Calculated properties

Within PET-OMat-S (machine-learned potential), W3Te4 in P63/m (-1.5% uniaxial strain along [1-100]) is found to have an elastic strain energy of 1.811 meV per atom and an axial stress under uniaxial loading (tensile positive) of -1.566 GPa.
Within r²SCAN, ZnMg2AsClI2 in Pm is found to have a crystal density of 3.518 g/cm³, a mean nearest-neighbour (NN) spacing of 2.522 Å, a unit-cell edge length a of 7.152 Å, a lattice parameter b of 4.191 Å, a c of 7.531 Å and an interaxial angle β in the conventional cell of 91.28 degrees.
Within LDA, ordered Mg0.5Zn0.5KH2F in I4/mmm is found to have a V/N of 11.9 Å³ per atom.
Within HSE, PtNb3Hf2 in R-3m is found to have an elastic modulus C33 of 307.3 GPa, an elastic modulus C44 of 72.04 GPa, a ν (Hill average) of 0.319, a longitudinal sound velocity v_l (polycrystalline) of 4.736 km s⁻¹, a transverse sound velocity v_t of the polycrystalline aggregate of 2.441 km s⁻¹ and a θ_D from elastic constants of 305.2 K.